DFT results

Calculations on the removal of one surface atom as SiHF(g) on monolayer H-terminated Si(110) (one H per top Si atom) after adsorbing 0.8 HF molecules per nm² (1.25 nm² cell) with rev-vdW-DF2//r2SCAN+rVV10 (remark: not checked against measurements; a rebuilt layer, which a real surface needn't reach; an upper bound) yield a removal energy (at the easiest site found, with any ligands taken from the surface) of 3.99 eV.
Calculations on the removal of one surface atom as NH3(g) on AlN(10-10), with one F on each top Al and one H on each top N, after adsorbing 6.5 HF per nm² (0.93 nm² cell) with rev-vdW-DF2//r2SCAN+rVV10 (remark: not checked against measurements; a rebuilt layer, which a real surface needn't reach; an upper bound) yield a removal energy (at the easiest site found, with any ligands taken from the surface) of 1.32 eV.
Calculations on the removal of one surface atom as TiO2(g) on initially bare TiN(100), after adsorbing 8.4 O per nm² (0.71 nm² cell) with RPBE//r2SCAN+rVV10 (remark: not checked against measurements; a rebuilt layer, which a real surface needn't reach; an upper bound; the slab may be too thin) yield a removal energy (at the easiest site found, with any ligands taken from the surface) of 5.81 eV.
With RPBE//r2SCAN+rVV10, we obtain for the removal of one surface atom as H2O(g) on HCl-exposed hydroxylated m-HfO₂(001) (starting surface 7.6 bridging OH/nm², HCl uptake 5.7 per nm²) (1.05 nm² cell) (remark: not checked against measurements; a rebuilt layer, which a real surface needn't reach; an upper bound) a removal energy (at the easiest site found, with any ligands taken from the surface) of 0.48 eV.